Task: estimate the MS1 result for Mo4NbTi in F-43m, #216.
Answer: DOS near E_F (about ±0.2 eV) 0.727 states/eV per atom